DFT results

## β-ZrF4(100) with one added ZrF4 unit, reaction Zr(CH3)* + 3 F* → ZrF3(CH3)(g) at the added Zr atom (originally bonded to 6 F), 1.54 nm² cell
RPBE//r2SCAN+rVV10 results
remark: not checked against measurements
energy cost of releasing the etch product from the surface into the gas phase: -0.28 eV

## amorphous Al2O3 surface with an F coverage of 7.2 nm⁻², reaction Al(OCH3)2* + F* → Al vacancy + AlF(OCH3)2(g) at a top Al atom (originally bonded to 2 O and 2 F), 1.11 nm² cell
RPBE//r2SCAN+rVV10 results
remark: not checked against measurements; one patch of a glass that a learned potential made; the surface is metastable, as it has a lower form
energy cost of releasing the etch product from the surface into the gas phase: 1.84 eV

## fluorinated wurtzite ZnO(10-10), with 11.9 F per nm², reaction Zn(py)* + 2 F* → Zn vacancy + ZnF2(py)(g) (py = pyridine) at a top Zn atom (originally bonded to 4 F and 1 O), 1.34 nm² cell
rev-vdW-DF2//r2SCAN+rVV10 results
remark: not checked against measurements; a state may be metastable; the surface is metastable, as it has a lower form
energy cost of releasing the etch product from the surface into the gas phase: 2.19 eV

## β-ZrF4(100) bearing one additional ZrF4 unit, reaction Zr(py)2* + 4 F* → ZrF4(py)2(g) (py = pyridine) at the added Zr atom (originally bonded to 6 F), 1.54 nm² cell
rev-vdW-DF2//r2SCAN+rVV10 results
remark: not checked against measurements; a state may be metastable; crowded by its periodic images
energy cost of releasing the etch product from the surface into the gas phase: 2.27 eV

## amorphous HfO2 with 6.7 F per nm², reaction HfH2* + 2 F* → Hf vacancy + HfH2F2(g) at a top Hf atom (originally bonded to 5 F and 1 O), 1.19 nm² cell
HSE06-D3(BJ)//r2SCAN+rVV10 results
remark: not checked against measurements; one patch of a glass that a learned potential made; the surface is metastable, as it has a lower form
energy cost of releasing the etch product from the surface into the gas phase: 4.36 eV

## YF3(010) slab, reaction Y* + 3 F* → Y vacancy + YF3(g) at a top Y atom (originally bonded to 8 F), 1.66 nm² cell
r2SCAN+rVV10 results
remark: not checked against measurements
energy cost of releasing the etch product from the surface into the gas phase: 6.57 eV

## LiF(100) slab, reaction LiBr* → Li vacancy + LiBr(g) at a top Li atom (originally bonded to 5 F), 1.18 nm² cell
rev-vdW-DF2//r2SCAN+rVV10 results
remark: not checked against measurements
energy cost of releasing the etch product from the surface into the gas phase: 3.00 eV

## HfF4(100) with one added HfF4 unit, reaction HfBr3* + F* → HfFBr3(g) at the added Hf atom (originally bonded to 6 F), 1.52 nm² cell
ωB97M-V//r2SCAN+rVV10 results
remark: not checked against measurements
energy cost of releasing the etch product from the surface into the gas phase: 1.93 eV

## fluorinated rutile SnO2(110), with 9.3 F per nm², reaction SnCl2* + 2 F* → Sn vacancy + SnF2Cl2(g) at a top Sn atom (originally bonded to 5 O and 1 F), 1.29 nm² cell
RPBE//r2SCAN+rVV10 results
remark: not checked against measurements; a state may be metastable; sensitive to the slab's thickness
energy cost of releasing the etch product from the surface into the gas phase: 0.03 eV

## LaF3(0001) slab, reaction LaI2* + F* → La vacancy + LaFI2(g) at a top La atom (originally bonded to 9 F), 1.33 nm² cell
RPBE//r2SCAN+rVV10 results
remark: not checked against measurements
energy cost of releasing the etch product from the surface into the gas phase: 2.88 eV

## MgCl2(10-14) slab, reaction Mg(NMe2)* + Cl* → Mg vacancy + MgCl(NMe2)(g) at a top Mg atom (originally bonded to 5 Cl), 1.56 nm² cell
ωB97M-V//r2SCAN+rVV10 results
remark: not checked against measurements
energy cost of releasing the etch product from the surface into the gas phase: 3.92 eV

## NiCl2(10-14), reaction Ni(SMe2)2* + 2 Cl* → Ni vacancy + NiCl2(SMe2)2(g) at a top Ni atom (originally bonded to 5 Cl), 1.44 nm² cell
ωB97M-V//r2SCAN+rVV10 results
remark: not checked against measurements; another spin state is close in energy
energy cost of releasing the etch product from the surface into the gas phase: 2.97 eV

## bare bixbyite In2O3(111), reaction In(tfac)3* + 3 H* (on O) → In vacancy holding 3 H + In(tfac)3(g) (tfac = trifluoroacetylacetonate) at a top In atom (originally bonded to 5 O), 1.78 nm² cell
rev-vdW-DF2//r2SCAN+rVV10 results
remark: not checked against measurements; a state may be metastable; crowded by its periodic images
energy cost of releasing the etch product from the surface into the gas phase: 2.88 eV

## 5-coordinate surface site on α-AlF3(01-12), reaction Al(acac)* + 2 F* → Al vacancy + AlF2(acac)(g) at a top Al atom (originally bonded to 5 F), 1.92 nm² cell
RPBE//r2SCAN+rVV10 results
remark: not checked against measurements
energy cost of releasing the etch product from the surface into the gas phase: 2.55 eV

## HfO2(-111) (monoclinic, fluorinated surface, 18.3 F/nm²), reaction Hf(acac)2* + 2 F* → Hf vacancy + HfF2(acac)2(g) at a top Hf atom (originally bonded to already come out onto the surface, 6.3 Å from its site, and has 6 F), in a rebuilt form of the surface, 1.31 nm² cell
RPBE//r2SCAN+rVV10 results
remark: not checked against measurements; the surface has many rebuilt forms, and lower ones may exist; the surface is metastable, as it has a lower form
energy cost of releasing the etch product from the surface into the gas phase: 0.50 eV

## adatom-bearing Cu(111), reaction Cu(tfac)* → Cu(tfac)(g) (tfac = trifluoroacetylacetonate) at the added Cu atom (originally bonded to 3 Cu), 1.37 nm² cell
rev-vdW-DF2//r2SCAN+rVV10 results
remark: not checked against measurements
energy cost of releasing the etch product from the surface into the gas phase: 2.19 eV

## amorphous form of AlOF, reaction Al(C2H5)3* → Al vacancy + Al(C2H5)3(g) at a top Al atom (originally bonded to 4 F and 2 O), in a rebuilt form of the surface, 1.39 nm² cell
HSE06-D3(BJ)//r2SCAN+rVV10 results
remark: not checked against measurements; a state may be metastable; one site of one small amorphous model
energy cost of releasing the etch product from the surface into the gas phase: 2.06 eV

## sixfold-coordinated site on GaF3(01-12), reaction Ga(CH3)2* + F* → Ga vacancy + GaF(CH3)2(g) at a top Ga atom (originally bonded to 6 F), 2.01 nm² cell
rev-vdW-DF2//r2SCAN+rVV10 results
remark: not checked against measurements; a state may be metastable
energy cost of releasing the etch product from the surface into the gas phase: 2.82 eV

## InF3(01-12) slab, reaction In(HCOO)2* + F* → In vacancy + InF(HCOO)2(g) at a top In atom (originally bonded to 6 F), 1.17 nm² cell
ωB97M-V//r2SCAN+rVV10 results
remark: not checked against measurements; a state may be metastable
energy cost of releasing the etch product from the surface into the gas phase: 4.63 eV

## fluorinated anatase TiO2(101) at 10.3 F/nm², reaction Ti(hfac)4* → Ti vacancy + Ti(hfac)4(g) at a top Ti atom (originally bonded to 4 O and 2 F), 1.16 nm² cell
HSE06-D3(BJ)//r2SCAN+rVV10 results
remark: not checked against measurements; crowded by its periodic images
energy cost of releasing the etch product from the surface into the gas phase: 1.91 eV

## LaCl3(10-10) slab, reaction La(THF)* + 3 Cl* → La vacancy + LaCl3(THF)(g) at a top La atom (originally bonded to 8 Cl), 1.96 nm² cell
RPBE//r2SCAN+rVV10 results
remark: not checked against measurements
energy cost of releasing the etch product from the surface into the gas phase: 1.66 eV

## fluorinated β-Ga2O3(010), with 11.6 F per nm², reaction Ga(acnac)* + 2 F* → Ga vacancy + GaF2(acnac)(g) (acnac = 4-iminopent-2-en-2-olate) at a top Ga atom (originally bonded to 3 F and 2 O), 1.37 nm² cell
rev-vdW-DF2//r2SCAN+rVV10 results
remark: not checked against measurements; the surface is metastable, as it has a lower form
energy cost of releasing the etch product from the surface into the gas phase: 4.15 eV

## amorphous form of HfOF2, reaction HfCl3* + F* → Hf vacancy + HfFCl3(g) at a top Hf atom (originally bonded to 6 F), 1.39 nm² cell
ωB97M-V//r2SCAN+rVV10 results
remark: not checked against measurements; one site of one small amorphous model
energy cost of releasing the etch product from the surface into the gas phase: 2.96 eV

## CoCl2(10-14) slab, reaction Co(NMe2)* + Cl* → Co vacancy + CoCl(NMe2)(g) at a top Co atom (originally bonded to 5 Cl), 1.49 nm² cell
rev-vdW-DF2//r2SCAN+rVV10 results
remark: not checked against measurements; its electronic state is in doubt
energy cost of releasing the etch product from the surface into the gas phase: 2.31 eV